Computed values

crystal & symmetry & system & functional & remark & result \\
\hline
NiSi & Pmmn & - & r²SCAN & - & density of electronic states g(E) within roughly 0.2 eV on either side of the Fermi level 0.258 states/eV per atom; average Fermi velocity 6.063 10⁵ m/s \\
CdZnSnGeO6 & R3 & - & PBEsol & doubtful: it relaxed to a cell whose proportions differ from the given one's by over 8% & V/N 11.7 Å3/atom \\
β-Ge$_3$N$_4$ & - & neutral vacant N site (site 2 of 2), supercell of 28 atoms, under nitrogen-rich conditions & SevenNet-l3i5 (machine-learned potential) & - & E$_f$ 2.10 eV \\
SrMg2Bi2 & P-3m1 & Sn substituting for Bi, 8.33% Sn & PBE & - & calculated largest energy gap near the Fermi level 0.409 eV; calculated energy separation between the highest filled and lowest empty states 0.000 eV \\
orthorhombic LaScO3 & Pnma & Sr substituting for La, 1 in 8 & PBEsol & - & cell parameter a 5.764 Å; unit-cell parameter b 8.049 Å; lattice constant c 5.641 Å; mean dopant-site bond length (CN = 8) 2.678 Å; relative variation of the volume per atom 0.149 % \\
BaSrTi2O6 & Amm2 & Ni substituting for Ti, 1 in 8 & HSE06 & - & calculated energy separation between the highest filled and lowest empty states 1.667 eV \\
Co3Ni4Cu3 & P3m1 & - & r²SCAN & - & density of electronic states g(E) within roughly 0.4 eV on either side of the Fermi level 0.785 states/eV per atom; spin polarisation of the electronic states near the Fermi level -60.02 %; maximum spin magnetic moment on a single atom 2.002 μ_B \\
VTi3Si4 & Pmmm & Zr substituting for Ti (site 3 of 3), 1 in 12 & r²SCAN & doubtful: it includes the strain energy of another functional's geometry & substitution energy E$_{sub}$ 0.29 eV \\
WMoO6 & Amm2 & sheet, 1 layer & rev-vdW-DF2 & - & cleaving energy 0.29 J/m2 \\
(010) orthorhombic CuSe$_2$ surface & - & d$_{slab}$ = 12.2 Å & PBEsol & - & surface energy 0.28 J/m2 \\
RhCo & R-3m & (11-20) surface, 6.5 Å film & PBEsol & - & density of electronic states g(E) within roughly 0.2 eV on either side of the Fermi level 1.493 states/eV per atom; spin polarisation of the electronic states near the Fermi level -20.62 %; maximum spin magnetic moment on a single atom 1.942 μ_B \\
(100) tetragonal AgCuIn$_2$S$_4$ surface & I$\bar{4}$ & d$_{slab}$ = 14.0 Å & PBEsol & - & average nearest-neighbor distance 2.327 Å; slab thickness d between the centres of the outermost atoms 14.29 Å; minimum atomic pair distance r$_{min}$ 2.099 Å \\